r2SCAN+rVV10 predicts that a S substitutional on Te (S_{Te}) in rhombohedral Bi2Te3 (Wyckoff 6c, local environment 3 × Bi and 2 × Te, avg. neighbor distance 3.36 Å) has a Bader charge of the S atom (defect charge 0) of -0.82 e.
r²SCAN predicts that an H atom (neighbours Ga at 1.70 Å (which has 3 O), In at 2.01 Å (5 O); nearest O at 2.40 and 2.55 Å) at an O vacancy holding one H (charge -1; as H on metal; the missing O was bonded to 2 In and 2 Ga; nearest metals Ga at 1.9 Å, In at 2.1 Å, In at 2.2 Å, Ga at 2.3 Å and Ga at 3.6 Å) in amorphous In-Ga oxide (In:Ga = 1:1) (remark: such values missed their lab check, which had only other elements; a learned potential made the glass; metals trap two of the electrons, and in HSE06 such forms are almost never as stable as charge +1) has a quadrupole coupling C_Q of ²H of 0.060 MHz and a field-gradient asymmetry η of 0.31.
r2SCAN ΔSCF gives a Ga atom (with a share of the trapped electrons; neighbours O at 1.84, 1.90 and 1.93 Å; nearest metal Ga at 2.62 Å; 1.62 Å from the defect) at an O vacancy with one H 2.3 Å away (charge -1; as H on metal; the missing O was bonded to 1 In and 3 Ga; the metals nearest to the vacant site are Ga at 1.6 Å, Ga at 1.7 Å, Ga at 2.3 Å, In at 2.7 Å and Ga at 3.3 Å) in amorphous In-Ga oxide (In:Ga = 1:2) (remark: not checked against measurements; a learned potential made the glass; metals trap two of the electrons, and in HSE06 such forms are almost never as stable as charge +1; without the cell's charged background, about 0.2 eV higher per unit of positive charge) a core-level Ga 2p binding-energy shift (relative to its element's mean in the defect-free film) of -0.60 eV.
LAK on r2SCAN geometries predicts that a Ga atom (bonded to 4 O; 3.96 Å from the defect) at an O vacancy (charge 0; the missing O was bonded to 1 In and 2 Ga; nearest metals Ga at 1.6 Å, In at 1.7 Å, Ga at 2.8 Å, Ga at 3.2 Å and Ga at 3.6 Å) in amorphous In-Ga-Zn oxide (In:Ga:Zn = 2:3:1) (remark: such values missed their lab check; a learned potential made the glass; includes a lasting rearrangement of the glass) has a quadrupole coupling C_Q of ⁷¹Ga of 20.9 MHz.
r²SCAN predicts that the C–Sr complex (C_{O}–Sr_{Hf}) in monoclinic HfO2 (global-minimum configuration found for each charge state) (remark: the pair may not be bound; its two charges lie on unlike sites or axes; not checked against measurements) has a transition level above valence band (-2/-3) of 3.08 eV, a pressure coefficient of the transition level's height above the valence band (-2/-3) of 31 meV/GPa and a pressure coefficient of the transition level's depth below the conduction band (-2/-3) of -26 meV/GPa.
r2SCAN+rVV10 predicts that a surface Si atom (bonded to 2 O and C, and to O of the adsorbate; 0.4 Å below the adsorbate-free surface's top heavy atom) beside reacted Hf(OiPr)4 (split into C9H21HfO3 (on O) and C3H7O (on Si)) on amorphous SiO2 with a surface Si-CH3 density of 4.1 nm⁻² (surface concentration Γ = 0.34 nm⁻²) (remark: one small patch, and a learned potential made the glass; other products may be lower) has a shortest bond length Si-O of 1.62 Å, a longest bond length Si-O of 1.63 Å, a bond length Si-C of 1.84 Å and a bond length Si-O (to the adsorbate) of 1.67 Å.
r²SCAN gives an O atom (bonded to 2 In and 1 Ga; 2.87 Å from the defect) at an O vacancy (charge +2; the missing O was bonded to 2 Ga and 2 Zn; nearest metals Ga at 2.1 Å, Zn at 2.2 Å, Zn at 2.3 Å, Ga at 2.4 Å and In at 3.4 Å) in a-InGaZnO4 obtained at a quenching rate of 3 K ps⁻¹ (remark: not checked against measurements; a learned potential made the glass; without the cell's charged background, about 0.2 eV higher per unit of positive charge; with the core hole its sign may differ) an initial-state O 1s binding-energy shift (relative to its element's mean in the defect-free film) of 0.05 eV and an initial-state O 1s binding-energy shift (relative to the same atom without the defect) of 0.13 eV.
GGA-PBEsol gives an interstitial C atom (C_{i}) in RhSi [P213] (remark: not checked against measurements) a formation energy relative to that of C's most stable site (extreme Si-rich limit, where a native defect costs no energy) of 0.37 eV.
RPBE on r2SCAN geometries gives Ag migration by the vacancy mechanism in VN [P-6m2] (on V's site, paired with a vacancy of V) (remark: not checked against measurements; a structure wasn't relaxed in its final electronic state) a solute-vacancy binding energy (positive if they attract) of 0.40 eV.
PBE0-D3(BJ)/SMD//B3LYP-D4 gives Si–O bond cleavage in SiH2(GeH3)-OH (a cluster model of SiGe) by HF2⁻ in aqueous solution (associative pathway, 3 additional explicit waters, etchant concentration 1 mol/L) (remark: this method missed its lab check; rough, as its top isn't a saddle) a Gibbs energy barrier at 25 °C (largest rise from the reactants or any minimum reached first) of 51.1 kJ/mol and a log10 of the Eyring rate per bond in s⁻¹ (25 °C, 1 mol/L of etchant) of 3.8.
GGA-PBEsol gives the Zn impurity on the (100) surface of Cu [Fm-3m] (substitutional Zn on a mid-terrace top-layer Cu site of unreconstructed vicinal (9 -1 1), 11.4 Å wide terraces, one Zn every 7.6 Å along the [011] step direction) (remark: converged only to about 0.04 eV) a change in the work function from the clean surface's of -0.04 eV.
r²SCAN gives an O atom (bonded to 2 In and 2 Zn; 2.92 Å from the defect) at an O vacancy holding one H (charge -1; as H on metal; the missing O was bonded to 1 In and 3 Zn; nearest metals Zn at 2.0 Å, Zn at 2.2 Å, In at 2.2 Å, Zn at 2.4 Å and Zn at 3.2 Å) in amorphous In-Ga-Zn oxide (In:Ga:Zn = 2:1:3) (remark: such values missed their lab check; a learned potential made the glass; it may ionize in a larger cell; metals trap two of the electrons, and in HSE06 such forms are almost never as stable as charge +1; the sign means little, as η is near 1) a quadrupole coupling C_Q of ¹⁷O of 2.42 MHz and a field-gradient asymmetry η of 0.94.
r2SCAN+rVV10//rev-vdW-DF2 gives BH3 adsorbed on Rh(211) precovered with 1.7 acac per nm² (1.78 nm² cell, acac: acetylacetonate) (remark: the same calculation in rev-vdW-DF2 missed its lab check on clean surfaces; the slab's lower magnetic state isn't used; the clean surface's cell may differ in width) a change in adsorption energy from the clean surface (positive if weaker) of 0.04 eV.
rev-vdW-DF2 predicts that an ordered monolayer of the phosphonic acid C6H7O3P (R-PO(OH)2 → RPO3H* + H*, R = phenyl, H* on a surface anion) on bare GaN(10-10) (2.43 molecules per nm², 2 per cell) (remark: not checked against measurements; protons moved, so the layer isn't quite the equation's product) has a reaction energy per molecule (from the uncoated surface and the gas, negative if favourable) of -5.27 eV and a reaction energy per area (from the uncoated surface and the gas, negative if favourable) of -12.8 eV/nm².
RPBE//rev-vdW-DF2 gives the reaction cyclo[CCHCHCHCHCHCHCH]* → CHCHCHCHCHCCHCH* on Al/Cu-terminated η2-CuAl(001) (axes b < c < a) an activation barrier from the adsorbed reactant of 1.29 eV.
RPBE//rev-vdW-DF2 gives the decomposition HCOOH* → HCO* + OH* at 2.3 (Cp) nm⁻² precoverage on Mo(110) (simulation cell of 1.75 nm² in the surface plane) (remark: any barrier to entering the layer is left out) an energy of the transition state relative to the gas-phase reactant of -0.17 eV.
ωB97M-V//ωB97X-D3(BJ) gives the gas-phase protolysis TiCpCl2F + HF → TiCpClF2 + HCl (remark: this method missed its lab check on transition metals' reaction enthalpies) a reaction enthalpy at 298 K of -20.7 kJ/mol, a Gibbs energy of reaction at 100 °C and 1 bar of -20.9 kJ/mol, a Gibbs energy of reaction at 200 °C and 1 bar of -20.9 kJ/mol, a Gibbs energy of reaction at 300 °C and 1 bar of -21.0 kJ/mol and a Gibbs energy of reaction at 400 °C and 1 bar of -21.1 kJ/mol.
r2SCAN+rVV10 predicts that the etch step H2O2(g) → H2O (near the surface, with no covalent bond to it) + O (on the site's own Si and its neighbour Si), with the surface's Si-Si parted (the first reaction of H2O2 near the Si-Si back bond of (*Si)(*SiH)2SiF) on Si(110), with one H on each top Si atom (1.25 nm² cell) (remark: not checked against measurements) has an adsorption energy before reaction (negative if bound) of -0.31 eV and a reaction energy (from the separated reactants to the product) of -5.13 eV.
r²SCAN predicts that the Nb–H complex (Nb_{Zr}–H_{i}) in monoclinic ZrO2 [P21/c] (global-minimum configuration found for each charge state) (remark: the supercell may bias an open shell's anisotropy; not checked against measurements) has a slope of the formation energy with tensile biaxial strain in the (001) plane (charge +1, Fermi level at the valence band top) of 4 meV/% and a slope of the formation energy with tensile strain under uniaxial stress along [100] (charge +1, Fermi level at the valence band top) of 32 meV/%.
RPBE + dilute-defect thermodynamics with r2SCAN vibrations gives an Al self-interstitial (Al_{i}) in Al2Ca [Fd-3m] (most favourable hollow-site position identified, excluding dumbbell configurations) (remark: not checked against measurements) a log10 of the equilibrium concentration per lattice site at 400 °C (stoichiometric crystal) of -17.1, a log10 of the equilibrium concentration per lattice site at 400 °C (0.2 at.% excess Al) of -15.3 and a log10 of the equilibrium concentration per lattice site at 400 °C (0.2 at.% excess Ca) of -19.6.
DD-PBE0 on HSE06 geometries predicts that the Ga–Sc complex (Ga_{Si}–Sc_{Si}) in 4H-SiC (4H polytype, charge -1, spin 1/2, on the hexagonal site of Si and the quasi-cubic site of Si, about Cs symmetry, nucleus: C with 2 Si at 1.82 to 1.83 Å, 1 Ga at 2.00 Å and 1 Sc at 2.12 Å, with the most spin) has an isotropic ¹³C hyperfine coupling a of 46.1 MHz, an axial ¹³C hyperfine coupling b (A∥ = a + 2b) of 49.5 MHz and a net spin on the atom (in its Voronoi cell) of 0.513 electrons.
GGA-PBEsol predicts that cerium-doped HfO2, monoclinic P21/c polymorph, 12.5% cation-site doping (film constrained in plane to the (001) net of the polar phase, biaxially strained by +2%, own lowest-energy orientation, alloy modeled by one Hf28Ce4O64 SQS) (remark: not checked against measurements) has an energy relative to the polar Pca21 film of -64.7 meV per formula unit.
HSE06 band edges on the r2SCAN+rVV10 line-up gives a shorted thin-film capacitor of wurtzite-structured Al0.67Sc0.33N(0001) with Ti-terminated TiN(111) as top and bottom electrodes (8 cation planes thick, ordered alloy with zigzag chains of the rarer cation, rock-salt TiN strained to fit the film, abrupt single-domain model, with 1 N removed and 1 O added for each outermost cation at its top interface, polarized toward the top interface) (remark: this method missed its lab check; the electrode is strained by up to 5.6%; a band edge is near the Fermi level in r2SCAN+rVV10, so carriers may spill into the film) an electron barrier (interface that the polarization points away from) of 0.80 eV, an electron barrier (interface that the polarization points toward) of 0.39 eV, a hole barrier (interface that the polarization points away from) of 3.23 eV and a hole barrier (interface that the polarization points toward) of 3.65 eV.
r²SCAN predicts that the O–Sc complex (O_{N}–Sc_{Al}) in AlN (global-minimum configuration found for each charge state) (remark: not checked against measurements) has a lowest principal value of the elastic dipole (positive if it expands the crystal) (charge +1, Fermi level at the valence band top) of 4.6 eV, a middle principal value of the elastic dipole (positive if it expands the crystal) (charge +1, Fermi level at the valence band top) of 7.2 eV and a highest principal value of the elastic dipole (positive if it expands the crystal) (charge +1, Fermi level at the valence band top) of 10.1 eV.
HSE06 on r2SCAN geometries gives an O atom (bonded to 2 In and 2 Zn; 3.86 Å from the defect) at an O vacancy holding two H (charge 0; as two H on metals; the missing O was bonded to 3 In and 1 Zn; nearest metals Zn at 1.9 Å, In at 2.1 Å, In at 2.2 Å, In at 2.8 Å and In at 3.0 Å) in amorphous indium zinc oxide with an atomic In:Zn ratio of 1:1 (remark: such values missed their lab check; a learned potential made the glass) a quadrupole coupling C_Q of ¹⁷O of 4.97 MHz.
HISS gives oxygen vacancy with incorporated nitrogen near the interface of amorphous SiO2 on amorphous InGaZnO4, model 2 (at a depth of 0.5 Å in amorphous InGaZnO4 from interface 1) (remark: one site in one model; includes a wider rearrangement of the stack; an unsure charge correction; the same calculation in HSE06 missed its lab check) a transition level above valence band of amorphous InGaZnO4 (+4/0) of 2.19 eV.
GGA-PBEsol gives PdSi [Pnma] (MnP prototype, b < a < c setting, [010] tensile loading, other stresses relaxed to zero) a true tensile stress (at 1% tensile strain) of 0.72 GPa, a true tensile stress (at 2.5% tensile strain) of 1.98 GPa, a true tensile stress (at 5% tensile strain) of 4.34 GPa, a true tensile stress (at 7.5% tensile strain) of 6.48 GPa, a true tensile stress (at 10% tensile strain) of 8.61 GPa and a true tensile stress (at 12.5% tensile strain) of 10.9 GPa.
r²SCAN predicts that the P–H complex (P_{Si}–H_{i}) in ZrSiO4 [I41/amd] (charge 0, Cs symmetry, atom: the defect's H, with 1 P as neighbours) has an on-site force constant (stiffest axis, with all other atoms held) of 24.4 eV/Å², an on-site force constant (middle axis, with all other atoms held) of 8.10 eV/Å², an on-site force constant (softest axis, with all other atoms held) of 4.10 eV/Å² and a harmonic zero-point energy with H less that with D of 90 meV.
r2SCAN-D4//ωB97X-D3(BJ) predicts that the gas-phase dissociative electron attachment e⁻ + V(OH)(OEt)3 → V(OEt)3 + OH⁻ (remark: not checked against measurements) has a thermochemical threshold energy at 0 K of 2.64 eV.
r2SCAN+rVV10 gives a single Hf adatom on monolayer h-BN (remark: this method missed its lab check on metal adatoms) an adsorption energy from the free atom (negative if bound) of -0.856 eV.
HSE gives Mg on Al's site next to Mg on Al's site in alpha-Al2O3 [R-3c] (charge -1, spin 1/2, about C1 symmetry, nucleus: O with 4 Al at 1.87 to 2.02 Å, 2.51 Å from the atom with the most spin) a principal ¹⁷O hyperfine value (smallest in size) of 4.67 MHz, a principal ¹⁷O hyperfine value (middle in size) of 4.76 MHz, a principal ¹⁷O hyperfine value (largest in size) of -57.4 MHz and a core-polarization part of the isotropic ¹⁷O hyperfine coupling of 17.2 MHz.
LAK on r2SCAN geometries gives Ti-doped Si3Ge (P-4m2, 6.25% of Ge sites substituted, 7.5×10²⁰ cm⁻³) (neutral dopants arranged periodically in an ordered alloy, fixed undoped r2SCAN cell, without spin-orbit interaction) (remark: not checked against measurements) a computed band gap of the undoped host of 0.929 eV and a computed gap between the doped cell's filled and empty bands (at the sampled k-points) of 0.822 eV.